DFT results

compound & case & functional & remark & BE(Pt 4f7/2) relative to the Fermi edge with single-line experimental calibration [eV] & Pt 4f7/2 relative binding energy (substrate line set to zero) [eV] & initial-state contribution to the Pt 4f7/2 core-level shift relative to the substrate peak [eV] & final-state contribution to the Pt 4f7/2 core-level shift relative to the substrate peak [eV] \\
\hline
clean (111) surface of platinum & surface Pt atom (bonded to 9 Pt, and to Cl and Mo of the adsorbate; 0.1 Å above the adsorbate-free surface's top heavy atom) beside intact adsorbed MoO2Cl2, surface concentration Γ = 0.94 nm⁻² & r2SCAN ΔSCF on r2SCAN+rVV10 geometries & its lab check passed, but had no case like this; partly dissociated, with a bond stretched by over 18% & 70.95 & -0.11 & -0.24 & 0.13 \\